Relaxed structures from a DFT study of Cr at the coincidence interface of Ru(0001) with Si-terminated 3C-SiC(111)

They can include metastable forms and reference structures, such as a clean host or a free molecule. Learned potentials proposed many of the starting structures, and made any amorphous part.

A periodic cell (C36CrRu83Si36, net moment 0.7 μB), relaxed in r2SCAN with the first 30 atoms held:
156
Lattice="8.1126 4.6838 0 -8.1126 4.6838 0 0 0 25.0647" pbc="T T T"
Si 0.049 0.054 21.236
Si -2.673 1.611 21.236
Si 2.736 1.611 21.236
Si -5.365 3.158 21.236
Si 0.044 3.159 21.236
Si 5.453 3.158 21.236
Si -2.655 4.737 21.236
Si 2.754 4.737 21.236
Si 0.032 6.295 21.236
C 0.943 1.608 21.711
C -1.761 6.291 21.711
C 3.647 6.291 21.711
C -1.761 3.169 21.886
C 3.648 3.169 21.886
C -4.466 4.73 21.921
C 0.943 4.73 21.921
C 6.351 4.73 21.921
C 0.943 7.853 21.886
Ru -1.768 1.61 23.75
Ru 0.943 1.608 23.803
Ru -5.817 3.943 23.75
Ru -0.408 3.943 23.75
Ru 5 3.943 23.75
Ru -3.108 3.953 23.75
Ru 2.301 3.953 23.75
Ru -4.472 6.295 23.75
Ru -1.761 6.291 23.803
Ru 0.937 6.294 23.75
Ru 3.647 6.291 23.803
Ru -0.404 8.637 23.75
Ru -3.105 2.396 0.768
Ru -0.419 2.393 0.77
Ru 2.304 2.395 0.768
Ru -7.166 4.72 0.769
Ru -4.465 4.731 0.778
Ru -1.759 4.72 0.769
Ru 0.944 4.731 0.775
Ru 3.65 4.72 0.771
Ru 6.352 4.731 0.775
Ru -3.123 7.076 0.769
Ru -0.4 7.079 0.77
Ru 2.286 7.077 0.769
Ru -1.762 1.607 2.896
Ru 0.945 1.608 2.917
Ru 5.002 3.95 2.897
Ru -5.816 3.95 2.901
Ru -3.113 3.952 2.899
Ru -0.407 3.951 2.898
Ru 2.295 3.952 2.896
Ru -4.465 6.291 2.9
Ru -1.762 6.291 2.917
Ru 0.943 6.291 2.897
Ru 3.648 6.293 2.918
Ru -0.409 8.637 2.895
Ru -3.111 2.389 5.036
Ru -0.412 2.392 5.041
Ru 2.297 2.39 5.037
Ru -7.172 4.728 5.037
Ru -1.762 4.728 5.037
Ru 3.645 4.727 5.041
Ru -3.115 7.076 5.036
Ru -0.406 7.074 5.04
Ru 2.293 7.074 5.036
Ru -4.465 4.731 5.071
Ru 0.943 4.731 5.059
Ru 6.351 4.731 5.057
Ru -1.753 1.616 7.186
Ru 0.946 1.609 7.191
Ru -3.124 3.95 7.192
Ru 2.298 3.942 7.19
Ru -5.81 3.963 7.192
Ru -0.415 3.954 7.191
Ru 4.993 3.955 7.187
Ru -4.457 6.284 7.191
Ru -1.763 6.291 7.191
Ru 0.951 6.3 7.19
Ru 3.646 6.296 7.191
Ru -0.407 8.626 7.187
Ru -3.126 2.387 9.303
Ru -0.396 2.391 9.303
Ru 2.298 2.362 9.307
Ru -7.166 4.744 9.303
Cr -4.464 4.732 9.335
Ru -1.786 4.743 9.308
Ru 0.945 4.733 9.291
Ru 3.64 4.742 9.302
Ru 6.353 4.733 9.29
Ru -3.104 7.065 9.304
Ru -0.414 7.062 9.302
Ru 2.318 7.09 9.308
Ru -5.777 3.941 11.345
Ru -3.121 3.989 11.345
Ru -4.494 6.267 11.345
Ru -1.795 1.599 11.351
Ru -0.381 3.929 11.351
Ru 5.028 3.928 11.351
Ru 2.303 3.985 11.351
Ru 0.911 6.283 11.352
Ru -0.401 8.67 11.351
Ru 0.953 1.61 11.516
Ru -1.766 6.285 11.514
Ru 3.642 6.302 11.515
Si -2.605 1.598 13.66
Si -5.384 3.215 13.66
Si 0.016 3.221 13.659
Si 5.426 3.222 13.659
Si -8.108 4.682 13.659
Si -2.697 4.691 13.66
Si 2.71 4.681 13.659
Si -5.318 6.28 13.66
Si 0.099 6.283 13.659
C 0.937 1.605 14.207
C -1.761 6.294 14.207
C 3.649 6.286 14.207
C -1.765 3.171 14.349
C 3.644 3.163 14.349
C 0.946 7.851 14.349
C -4.467 4.729 14.372
C 0.942 4.729 14.371
C 6.35 4.729 14.373
Si 0.941 1.607 16.167
Si -1.763 3.169 16.218
Si 3.646 3.166 16.218
Si -4.466 4.729 16.229
Si 0.942 4.729 16.228
Si 6.35 4.729 16.229
Si -1.761 6.292 16.167
Si 3.647 6.289 16.167
Si 0.944 7.852 16.218
C -0.848 1.609 16.823
C -3.571 3.154 16.823
C 1.838 3.155 16.823
C -6.278 4.741 16.823
C -0.869 4.741 16.823
C 4.539 4.739 16.823
C -3.55 6.292 16.823
C 1.858 6.292 16.823
C -0.864 7.839 16.823
Si -0.851 1.609 18.716
Si -3.569 3.159 18.716
Si 1.84 3.159 18.716
Si -6.275 4.738 18.716
Si -0.866 4.738 18.716
Si 4.542 4.737 18.716
Si -3.554 6.292 18.716
Si 1.854 6.292 18.716
Si -0.863 7.843 18.716
C 0.03 0.032 19.333
C -2.645 1.604 19.333
C 2.764 1.605 19.334
C -5.374 3.186 19.333
C 0.034 3.186 19.333
C 5.443 3.186 19.333
C -2.675 4.715 19.334
C 2.734 4.714 19.333
C 0.06 6.289 19.333

A periodic cell (C36CrRu83Si36, net moment 2 μB), relaxed in r2SCAN with the first 30 atoms held:
156
Lattice="8.1126 4.6838 0 -8.1126 4.6838 0 0 0 25.0647" pbc="T T T"
Si 0.049 0.054 21.236
Si -2.673 1.611 21.236
Si 2.736 1.611 21.236
Si -5.365 3.158 21.236
Si 0.044 3.159 21.236
Si 5.453 3.158 21.236
Si -2.655 4.737 21.236
Si 2.754 4.737 21.236
Si 0.032 6.295 21.236
C 0.943 1.608 21.711
C -1.761 6.291 21.711
C 3.647 6.291 21.711
C -1.761 3.169 21.886
C 3.648 3.169 21.886
C -4.466 4.73 21.921
C 0.943 4.73 21.921
C 6.351 4.73 21.921
C 0.943 7.853 21.886
Ru -1.768 1.61 23.75
Ru 0.943 1.608 23.803
Ru -5.817 3.943 23.75
Ru -0.408 3.943 23.75
Ru 5 3.943 23.75
Ru -3.108 3.953 23.75
Ru 2.301 3.953 23.75
Ru -4.472 6.295 23.75
Ru -1.761 6.291 23.803
Ru 0.937 6.294 23.75
Ru 3.647 6.291 23.803
Ru -0.404 8.637 23.75
Ru -3.105 2.396 0.768
Ru -0.419 2.392 0.766
Ru 2.303 2.396 0.765
Ru -7.167 4.721 0.766
Ru -4.465 4.732 0.774
Ru -1.758 4.72 0.769
Ru 0.943 4.731 0.774
Ru 3.65 4.72 0.768
Ru 6.352 4.732 0.774
Ru -3.123 7.076 0.768
Ru -0.4 7.08 0.768
Ru 2.285 7.076 0.768
Ru -1.761 1.607 2.892
Ru 0.944 1.609 2.921
Ru -0.407 3.95 2.894
Ru 5.001 3.95 2.895
Ru -5.816 3.951 2.893
Ru -3.113 3.953 2.893
Ru 2.294 3.952 2.891
Ru -4.467 6.291 2.894
Ru -1.761 6.292 2.909
Ru 0.942 6.291 2.894
Ru 3.648 6.292 2.909
Ru -0.409 8.637 2.893
Ru -3.113 2.391 5.034
Ru -0.413 2.393 5.033
Ru 2.299 2.392 5.033
Ru -7.171 4.727 5.034
Ru -1.764 4.73 5.036
Ru 3.647 4.73 5.035
Ru -3.114 7.076 5.035
Ru -0.407 7.072 5.035
Ru 2.293 7.074 5.034
Ru -4.466 4.732 5.059
Ru 0.943 4.732 5.059
Ru 6.351 4.732 5.059
Ru -1.757 1.613 7.174
Ru 0.944 1.61 7.185
Ru -3.113 3.945 7.188
Ru 2.297 3.947 7.174
Ru -5.819 3.954 7.175
Ru -0.414 3.956 7.179
Ru 4.996 3.956 7.188
Ru -4.458 6.299 7.178
Ru -1.761 6.294 7.189
Ru 0.95 6.298 7.187
Ru 3.647 6.294 7.189
Ru -0.407 8.627 7.178
Ru -3.12 2.385 9.299
Ru -0.39 2.386 9.281
Ru 2.281 2.377 9.28
Ru -4.472 4.741 9.295
Ru -1.77 4.74 9.304
Ru 0.942 4.723 9.295
Ru 3.646 4.741 9.3
Ru 6.364 4.737 9.295
Ru -7.174 4.752 9.281
Ru -3.102 7.079 9.305
Ru -0.411 7.063 9.303
Ru 2.303 7.072 9.3
Ru -1.802 1.612 11.352
Ru -5.796 3.916 11.352
Ru -0.379 3.901 11.36
Ru 5.027 3.922 11.357
Ru -3.099 3.99 11.357
Ru 2.316 3.987 11.352
Ru -4.524 6.294 11.36
Ru 0.903 6.287 11.358
Ru -0.38 8.686 11.36
Ru -1.762 6.294 11.493
Ru 3.646 6.293 11.496
Cr 0.943 1.609 11.702
Si -2.602 1.602 13.666
Si -5.396 3.222 13.666
Si 0.001 3.243 13.669
Si 5.424 3.22 13.668
Si -2.697 4.68 13.668
Si 2.711 4.677 13.666
Si -5.282 6.286 13.669
Si 0.1 6.284 13.668
Si -0.005 9.34 13.669
C 0.942 1.606 14.164
C -1.762 6.29 14.208
C 3.646 6.29 14.206
C -1.767 3.17 14.371
C 3.651 3.17 14.371
C -4.464 4.725 14.381
C 0.943 4.732 14.381
C 6.347 4.727 14.381
C 0.942 7.846 14.371
Si 0.942 1.606 16.15
Si -1.764 3.169 16.23
Si 3.649 3.169 16.23
Si -4.465 4.727 16.235
Si 0.943 4.731 16.235
Si 6.349 4.728 16.235
Si -1.762 6.29 16.171
Si 3.647 6.29 16.17
Si 0.942 7.849 16.23
C -0.844 1.608 16.822
C -3.571 3.154 16.831
C 1.837 3.152 16.822
C -6.279 4.743 16.822
C -0.869 4.741 16.83
C 4.539 4.742 16.831
C -3.55 6.291 16.83
C 1.859 6.291 16.831
C -0.867 7.838 16.83
Si -0.848 1.608 18.716
Si -3.569 3.158 18.721
Si 1.839 3.157 18.716
Si -6.276 4.74 18.716
Si -0.866 4.738 18.72
Si 4.542 4.738 18.721
Si -3.554 6.291 18.72
Si 1.855 6.291 18.721
Si -0.865 7.843 18.72
C 0.03 0.031 19.335
C -2.643 1.605 19.335
C 2.764 1.605 19.335
C -5.375 3.187 19.335
C 0.034 3.186 19.335
C 5.442 3.186 19.336
C -2.675 4.714 19.336
C 2.733 4.713 19.335
C 0.061 6.289 19.336

A periodic cell (C36CrRu83Si36, net moment 0.5 μB), relaxed in r2SCAN with the first 30 atoms held:
156
Lattice="8.1126 4.6838 0 -8.1126 4.6838 0 0 0 25.0647" pbc="T T T"
Si 0.049 0.054 21.236
Si -2.673 1.611 21.236
Si 2.736 1.611 21.236
Si -5.365 3.158 21.236
Si 0.044 3.159 21.236
Si 5.453 3.158 21.236
Si -2.655 4.737 21.236
Si 2.754 4.737 21.236
Si 0.032 6.295 21.236
C 0.943 1.608 21.711
C -1.761 6.291 21.711
C 3.647 6.291 21.711
C -1.761 3.169 21.886
C 3.648 3.169 21.886
C -4.466 4.73 21.921
C 0.943 4.73 21.921
C 6.351 4.73 21.921
C 0.943 7.853 21.886
Ru -1.768 1.61 23.75
Ru 0.943 1.608 23.803
Ru -5.817 3.943 23.75
Ru -0.408 3.943 23.75
Ru 5 3.943 23.75
Ru -3.108 3.953 23.75
Ru 2.301 3.953 23.75
Ru -4.472 6.295 23.75
Ru -1.761 6.291 23.803
Ru 0.937 6.294 23.75
Ru 3.647 6.291 23.803
Ru -0.404 8.637 23.75
Ru -3.103 2.397 0.768
Ru -0.419 2.393 0.772
Ru 2.305 2.397 0.768
Ru -7.167 4.72 0.769
Ru -4.464 4.731 0.774
Ru -1.759 4.719 0.769
Ru 0.945 4.73 0.774
Ru 3.65 4.719 0.77
Ru 6.354 4.731 0.773
Ru -3.123 7.076 0.769
Ru -0.399 7.081 0.768
Ru 2.285 7.076 0.769
Ru -1.761 1.607 2.898
Ru 0.945 1.608 2.913
Ru -5.815 3.949 2.896
Ru -0.406 3.95 2.899
Ru 5.002 3.949 2.895
Ru -3.111 3.952 2.897
Ru 2.296 3.952 2.898
Ru -4.464 6.292 2.895
Ru -1.76 6.292 2.91
Ru 0.944 6.292 2.894
Ru 3.649 6.292 2.91
Ru -0.408 8.637 2.899
Ru -3.11 2.392 5.034
Ru 2.301 2.391 5.035
Ru -7.17 4.725 5.036
Ru -1.764 4.728 5.035
Ru 3.648 4.728 5.039
Ru -3.114 7.075 5.036
Ru -0.405 7.073 5.038
Ru 2.295 7.075 5.036
Ru -0.409 2.391 5.051
Ru -4.465 4.731 5.055
Ru 0.946 4.731 5.05
Ru 6.354 4.729 5.05
Ru -1.743 1.619 7.186
Ru 0.935 1.617 7.188
Ru -3.108 3.94 7.184
Ru -0.411 3.945 7.187
Ru 2.299 3.943 7.185
Ru -5.819 3.956 7.187
Ru 4.997 3.958 7.187
Ru -4.456 6.297 7.185
Ru -1.757 6.293 7.188
Ru 0.953 6.298 7.186
Ru 3.653 6.293 7.191
Ru -0.406 8.628 7.185
Ru -3.098 2.384 9.307
Cr -0.398 2.402 9.314
Ru 2.283 2.386 9.297
Ru -7.186 4.744 9.3
Ru -4.46 4.732 9.29
Ru -1.767 4.726 9.3
Ru 0.945 4.718 9.289
Ru 3.644 4.739 9.303
Ru 6.366 4.741 9.294
Ru -3.101 7.077 9.299
Ru -0.409 7.06 9.3
Ru 2.309 7.075 9.3
Ru -5.794 3.922 11.35
Ru -0.384 3.895 11.34
Ru -1.766 1.608 11.358
Ru 0.926 1.613 11.446
Ru 5.028 3.918 11.352
Ru -3.096 3.985 11.36
Ru 2.309 3.983 11.355
Ru -4.501 6.289 11.354
Ru 0.913 6.284 11.353
Ru -0.388 8.667 11.358
Ru -1.762 6.29 11.488
Ru 3.651 6.293 11.507
Si -2.614 1.604 13.665
Si -5.395 3.222 13.662
Si 0.016 3.214 13.662
Si 5.422 3.219 13.663
Si -8.103 4.686 13.665
Si -2.699 4.683 13.666
Si 2.707 4.679 13.663
Si -5.314 6.285 13.661
Si 0.097 6.287 13.662
C 0.942 1.605 14.216
C -1.763 6.291 14.206
C 3.642 6.29 14.204
C -1.764 3.168 14.359
C 3.645 3.167 14.36
C -4.468 4.729 14.373
C 0.937 4.728 14.37
C 6.348 4.731 14.368
C 0.94 7.852 14.361
Si 0.942 1.607 16.169
Si -1.764 3.167 16.224
Si 3.645 3.167 16.224
Si -4.468 4.729 16.23
Si 0.94 4.729 16.228
Si 6.349 4.731 16.229
Si -1.763 6.291 16.167
Si 3.644 6.29 16.168
Si 0.942 7.852 16.225
C -0.848 1.608 16.827
C -3.572 3.155 16.826
C 1.837 3.156 16.827
C -6.278 4.74 16.828
C -0.871 4.741 16.825
C 4.538 4.741 16.825
C -3.552 6.292 16.826
C 1.856 6.291 16.825
C -0.868 7.84 16.824
Si -0.851 1.608 18.718
Si -3.57 3.159 18.718
Si 1.839 3.16 18.718
Si -6.275 4.738 18.719
Si -0.867 4.738 18.718
Si 4.542 4.738 18.718
Si -3.555 6.292 18.718
Si 1.854 6.292 18.717
Si -0.866 7.844 18.717
C 0.029 0.031 19.335
C -2.645 1.605 19.335
C 2.764 1.605 19.335
C -5.375 3.186 19.335
C 0.033 3.186 19.335
C 5.442 3.186 19.334
C -2.675 4.715 19.334
C 2.733 4.715 19.335
C 0.059 6.289 19.334

A periodic cell (C36CrRu83Si36, net moment 1.9 μB), relaxed in r2SCAN with the first 30 atoms held:
156
Lattice="8.1126 4.6838 0 -8.1126 4.6838 0 0 0 25.0647" pbc="T T T"
Si 0.049 0.054 21.236
Si -2.673 1.611 21.236
Si 2.736 1.611 21.236
Si -5.365 3.158 21.236
Si 0.044 3.159 21.236
Si 5.453 3.158 21.236
Si -2.655 4.737 21.236
Si 2.754 4.737 21.236
Si 0.032 6.295 21.236
C 0.943 1.608 21.711
C -1.761 6.291 21.711
C 3.647 6.291 21.711
C -1.761 3.169 21.886
C 3.648 3.169 21.886
C -4.466 4.73 21.921
C 0.943 4.73 21.921
C 6.351 4.73 21.921
C 0.943 7.853 21.886
Ru -1.768 1.61 23.75
Ru 0.943 1.608 23.803
Ru -5.817 3.943 23.75
Ru -0.408 3.943 23.75
Ru 5 3.943 23.75
Ru -3.108 3.953 23.75
Ru 2.301 3.953 23.75
Ru -4.472 6.295 23.75
Ru -1.761 6.291 23.803
Ru 0.937 6.294 23.75
Ru 3.647 6.291 23.803
Ru -0.404 8.637 23.75
Ru -3.107 2.4 0.769
Ru -0.422 2.397 0.767
Ru 2.301 2.401 0.768
Ru -7.17 4.724 0.768
Ru -4.468 4.736 0.774
Ru -1.761 4.723 0.768
Ru 0.939 4.735 0.773
Ru 3.647 4.724 0.769
Ru 6.349 4.735 0.774
Ru -3.126 7.081 0.769
Ru -0.403 7.084 0.769
Ru 2.282 7.081 0.769
Ru -1.768 1.617 2.893
Ru 0.939 1.618 2.912
Ru -5.823 3.959 2.895
Ru -3.119 3.961 2.895
Ru -0.414 3.959 2.906
Ru 2.289 3.961 2.894
Ru 4.995 3.959 2.897
Ru -4.472 6.301 2.895
Ru -1.766 6.301 2.91
Ru 0.936 6.3 2.896
Ru 3.642 6.302 2.91
Ru -0.414 8.645 2.895
Ru -3.12 2.405 5.042
Ru -0.421 2.405 5.036
Ru 2.288 2.404 5.042
Ru -7.18 4.742 5.035
Ru -1.773 4.742 5.038
Ru 3.638 4.742 5.037
Ru -3.125 7.091 5.036
Ru -0.416 7.089 5.043
Ru 2.284 7.092 5.036
Ru -4.477 4.746 5.056
Ru 0.933 4.747 5.055
Ru 6.341 4.745 5.055
Ru -1.768 1.638 7.176
Ru 0.934 1.633 7.183
Ru -5.837 3.977 7.186
Ru -3.126 3.963 7.181
Ru -0.428 3.972 7.192
Ru 2.286 3.958 7.176
Ru 4.981 3.973 7.187
Ru -4.473 6.323 7.189
Ru -1.771 6.317 7.181
Ru 0.936 6.325 7.179
Ru 3.636 6.313 7.191
Ru -0.419 8.647 7.189
Ru -3.128 2.408 9.307
Ru -0.406 2.415 9.304
Ru 2.254 2.408 9.319
Ru -7.194 4.777 9.298
Ru -4.485 4.763 9.285
Ru -1.778 4.764 9.303
Ru 0.928 4.758 9.279
Ru 3.624 4.765 9.299
Ru 6.34 4.759 9.281
Ru -3.113 7.1 9.309
Ru -0.429 7.083 9.315
Ru 2.294 7.105 9.306
Cr -0.428 3.986 11.331
Ru -4.519 6.312 11.35
Ru -1.816 1.615 11.351
Ru -5.816 3.96 11.361
Ru -3.123 4.011 11.351
Ru 2.3 4.021 11.352
Ru 5.008 3.957 11.355
Ru 0.898 6.315 11.356
Ru -0.412 8.703 11.353
Ru -1.783 6.332 11.505
Ru 3.631 6.328 11.494
Ru 0.905 1.697 11.65
Si -2.6 1.578 13.656
Si 0.062 3.142 13.707
Si -5.383 3.204 13.658
Si 5.431 3.209 13.659
Si -2.682 4.667 13.655
Si 2.728 4.666 13.655
Si -5.282 6.261 13.668
Si 0.105 6.265 13.656
Si 0.016 9.329 13.668
C 0.972 1.554 14.228
C -1.753 6.276 14.205
C 3.656 6.274 14.209
C -1.736 3.147 14.34
C 3.656 3.153 14.361
C -4.447 4.705 14.376
C 0.948 4.696 14.356
C 6.359 4.713 14.375
C 0.954 7.824 14.364
Si 0.958 1.582 16.183
Si -1.748 3.155 16.218
Si 3.656 3.155 16.224
Si -4.453 4.713 16.231
Si 0.948 4.711 16.225
Si 6.358 4.715 16.231
Si -1.755 6.28 16.165
Si 3.655 6.277 16.165
Si 0.951 7.833 16.226
C -0.836 1.595 16.824
C -3.557 3.14 16.822
C 1.845 3.14 16.825
C -6.264 4.721 16.831
C -0.862 4.729 16.821
C 4.547 4.729 16.826
C -3.543 6.279 16.826
C 1.865 6.273 16.822
C -0.858 7.826 16.826
Si -0.845 1.6 18.718
Si -3.561 3.15 18.716
Si 1.844 3.151 18.719
Si -6.268 4.727 18.721
Si -0.862 4.731 18.716
Si 4.547 4.73 18.718
Si -3.549 6.284 18.718
Si 1.859 6.281 18.716
Si -0.86 7.835 18.718
C 0.035 0.024 19.334
C -2.639 1.597 19.334
C -5.368 3.176 19.332
C 0.038 3.18 19.333
C 5.447 3.179 19.334
C -2.67 4.708 19.333
C 2.738 4.707 19.334
C -5.344 6.281 19.334
C 0.064 6.281 19.333

A slab (C36CrRu83Si36, net moment 9.2 μB), relaxed in r2SCAN with the first 30 atoms held:
156
Lattice="8.1126 4.6838 0 -8.1126 4.6838 0 0 0 35.72" pbc="T T F"
Si 0.049 0.054 14.022
Si -2.673 1.611 14.022
Si 2.736 1.611 14.022
Si -5.365 3.158 14.022
Si 0.044 3.159 14.022
Si 5.453 3.158 14.022
Si -2.655 4.737 14.022
Si 2.754 4.737 14.022
Si 0.032 6.295 14.022
C 0.943 1.608 14.496
C -1.761 6.291 14.496
C 3.647 6.291 14.496
C -1.761 3.169 14.671
C 3.648 3.169 14.671
C -4.466 4.73 14.707
C 0.943 4.73 14.707
C 6.351 4.73 14.707
C 0.943 7.853 14.671
Ru -1.768 1.61 16.535
Ru -5.817 3.943 16.535
Ru -0.408 3.943 16.535
Ru 5 3.943 16.535
Ru -3.108 3.953 16.535
Ru 2.301 3.953 16.535
Ru -4.472 6.295 16.535
Ru 0.937 6.294 16.535
Ru -0.404 8.637 16.535
Ru 0.943 1.608 16.589
Ru -1.761 6.291 16.589
Ru 3.647 6.291 16.589
Si 0.041 0.046 6.496
Si -2.661 1.608 6.496
Si 2.747 1.608 6.496
Si -5.367 3.17 6.496
Si 0.041 3.17 6.496
Si 5.45 3.17 6.496
Si -2.663 4.729 6.496
Si 2.745 4.729 6.496
Si 0.043 6.291 6.496
C 0.943 1.608 7.087
C -1.761 3.169 7.092
C 3.647 3.169 7.092
C -4.465 4.73 7.093
C 0.943 4.73 7.093
C 6.352 4.73 7.093
C -1.761 6.292 7.087
C 3.647 6.292 7.087
C 0.943 7.853 7.092
Si 0.943 1.608 8.992
Si -1.761 3.169 8.998
Si 3.647 3.169 8.998
Si -4.465 4.73 8.999
Si 0.943 4.73 8.999
Si 6.352 4.73 8.999
Si -1.761 6.292 8.992
Si 3.647 6.292 8.992
Si 0.943 7.853 8.998
C -0.856 1.608 9.605
C -3.565 3.165 9.605
C 1.843 3.165 9.605
C -6.271 4.734 9.605
C -0.862 4.734 9.605
C 4.546 4.734 9.605
C -3.56 6.292 9.605
C 1.849 6.292 9.605
C -0.861 7.849 9.605
Si -0.856 1.608 11.506
Si -3.565 3.166 11.505
Si 1.843 3.166 11.505
Si -6.27 4.733 11.506
Si -0.862 4.733 11.506
Si 4.547 4.733 11.506
Si -3.56 6.292 11.506
Si 1.848 6.292 11.506
Si -0.861 7.85 11.506
C 0.032 0.034 12.114
C -2.647 1.606 12.114
C 2.761 1.605 12.114
C -5.372 3.184 12.114
C 0.036 3.184 12.114
C 5.444 3.183 12.114
C -2.672 4.718 12.114
C 2.736 4.718 12.114
C 0.057 6.289 12.114
Ru -3.104 2.396 18.617
Ru -0.42 2.393 18.621
Ru 2.304 2.396 18.617
Ru -7.168 4.719 18.618
Ru -4.464 4.731 18.62
Ru -1.759 4.718 18.618
Ru 0.944 4.73 18.62
Ru 3.649 4.718 18.619
Ru 6.353 4.731 18.62
Ru -3.124 7.077 18.619
Ru -0.4 7.08 18.618
Ru 2.285 7.077 18.618
Ru -1.76 1.608 20.748
Ru -5.818 3.949 20.745
Ru -0.41 3.949 20.748
Ru 4.998 3.949 20.745
Ru -4.464 6.292 20.744
Ru 0.944 6.292 20.744
Ru 0.942 1.608 20.761
Ru -3.113 3.949 20.75
Ru 2.294 3.949 20.75
Ru -1.763 6.292 20.758
Ru 3.646 6.292 20.758
Ru -0.409 8.634 20.75
Ru -3.112 2.389 22.887
Ru -0.413 2.389 22.903
Ru 2.297 2.389 22.888
Ru -7.171 4.726 22.887
Ru -4.468 4.73 22.895
Ru -1.763 4.726 22.887
Ru 0.942 4.73 22.893
Ru 3.646 4.727 22.89
Ru 6.35 4.729 22.893
Ru -3.118 7.073 22.889
Ru -0.407 7.072 22.89
Ru 2.291 7.073 22.889
Ru -1.751 1.615 25.03
Ru 0.932 1.614 25.03
Ru -3.112 3.949 25.025
Ru -0.41 3.937 25.032
Ru 2.295 3.949 25.024
Ru -5.818 3.951 25.027
Ru 4.999 3.95 25.027
Ru -4.467 6.292 25.026
Ru -1.761 6.29 25.025
Ru 0.942 6.291 25.026
Ru 3.648 6.291 25.026
Ru -0.408 8.634 25.024
Ru -3.102 2.396 27.158
Cr -0.407 2.389 27.198
Ru 2.287 2.396 27.158
Ru -7.18 4.735 27.159
Ru -4.463 4.731 27.161
Ru -1.762 4.718 27.158
Ru 0.946 4.719 27.161
Ru 3.647 4.73 27.159
Ru 6.365 4.736 27.16
Ru -3.112 7.073 27.163
Ru -0.408 7.073 27.158
Ru 2.297 7.073 27.163
Ru -1.731 1.625 29.18
Ru 0.917 1.624 29.182
Ru -5.82 3.942 29.2
Ru -0.408 3.919 29.18
Ru 5.004 3.942 29.2
Ru -3.114 3.951 29.205
Ru 2.3 3.951 29.204
Ru -4.456 6.301 29.2
Ru -1.769 6.294 29.202
Ru 0.955 6.295 29.2
Ru 3.642 6.3 29.202
Ru -0.407 8.63 29.204
